Simulation summary

Task: estimate the r2SCAN result for W4Ni3 (P6/mmm).
Answer: density 16.12 g/cm³, mean distance to the nearest neighbour 2.472 Å, lattice constant a 4.726 Å, lattice constant c 4.854 Å and mean distance from the W site to its first shell of neighbours 2.809 Å

Q: What does r2SCAN give for Ge5CdSe4Te2 (Pmm2)?
A: The density is 5.960 g/cm³, the mean distance to the nearest neighbour is 2.837 Å, the lattice constant a is 3.724 Å, the lattice constant b is 11.87 Å, the lattice constant c is 6.599 Å and the mean distance from the Cd site to its 6 nearest neighbours is 2.991 Å.

Q: What does r2SCAN give for SrAl2SnO6 (R32)?
A: The density is 5.686 g/cm³, the mean distance to the nearest neighbour is 1.961 Å, the lattice constant a is 5.259 Å, the lattice constant c is 13.03 Å and the mean distance from the Sn site to its 3 nearest neighbours is 2.040 Å.

Q: What does r2SCAN give for KCd4Bi3 (P4/mmm)?
A: The density is 7.116 g/cm³, the mean distance to the nearest neighbour is 3.105 Å, the lattice constant a is 4.794 Å, the lattice constant c is 11.33 Å and the mean distance from the K site to its 20 nearest neighbours is 4.293 Å.